| compound | space group | method | result |
|---|---|---|---|
| CoNiCu5 | C2/c | PBEsol | mean distance from Co to its 12 nearest neighbours 2.495 Å; mean distance from Ni to its 12 nearest neighbours 2.495 Å |
| Ti$_2$CoNi$_3$Al$_{10}$ | Amm2, No. 38 | r2SCAN | mean distance from Co to its 12 nearest neighbours 2.567 Å |
| Ti$_3$Co$_2$IrRh$_3$Al$_3$ | Imm2, No. 44 | r2SCAN | mean distance from Co to its 12 nearest neighbours 2.684 Å |
| Fe$_2$Co$_5$PtNi$_4$ | P$\bar{1}$, No. 2 | r2SCAN | mean distance from Co to its 12 nearest neighbours 2.524 Å |
| Co$_5$RuGe$_2$Si | Amm2, No. 38 | r2SCAN | mean distance from Co to its 12 nearest neighbours 2.596 Å |
| Co4Rh2Ni5 | P1 | PBEsol | mean distance from Co to its 12 nearest neighbours 2.500 Å |
| Ti$_3$CoIr$_2$Rh$_3$Al$_3$ | Imm2, No. 44 | r2SCAN | mean distance from Co to its 12 nearest neighbours 2.688 Å |
| MnPt$_4$Co$_3$Ni | Imm2, No. 44 | r2SCAN | mean distance from Co to its 12 nearest neighbours 2.633 Å |